crystal, case, theory, remark, result
amorphous InGaZnO4 of low density (5.53 g/cm³), "O atom (bonded to 1 In, 1 Ga and 1 Zn at 1.79 to 2.08 Å), defect-free, quenched sample 6", r²SCAN with semicore states, such values missed their lab check; a learned potential made the glass, quadrupole coupling C_Q of ¹⁷O 5.24 MHz
surface reaction H2O(ads) + I(ads) → HI(ads) + OH(ads) on Mo(111), -, harmonic transition-state theory on optB88-vdW//rev-vdW-DF2, the same calculation in rev-vdW-DF2 missed its lab check on barriers, "log10 of the forward rate constant in s⁻¹ (200 °C, per site at unit coverages) -2.2; log10 of the forward rate constant in s⁻¹ (300 °C, per site at unit coverages) 0.3; log10 of the forward rate constant in s⁻¹ (400 °C, per site at unit coverages) 2.1; log10 of the backward rate constant in s⁻¹ (300 °C, per site at unit coverages) 11.8"
pristine p(2×2)-reconstructed Ge(100) with buckled dimers, "Cl atom (bonded to Mo) of intact adsorbed MoO2Cl2, adsorbed at a surface density of 0.78 × 10¹⁴ per cm²", r²SCAN+rVV10, -, bond length Cl-Mo 2.29 Å; height above the adsorbate-free surface's top heavy atom 3.7 Å
"dehydrated amorphous SiO2 with strained, exposed Si sites and 1.4 free OH/nm²", "C atom (bonded to 3 H and Al; C-Al 1.94 Å) of intact adsorbed AlMe2(OiPr), adsorbed at a surface density of 0.69 × 10¹⁴ per cm²", PBEsol ΔSCF on r²SCAN+rVV10 geometries, "its lab check passed, but had no case like this; one small patch, and a learned potential made the glass; the surface is metastable, as it has a lower form; at best metastable, as a reacted form is lower", "core-level C 1s binding energy (from the vacuum level of the adsorbate-free surface, calibrated to one measured line) 288.85 eV"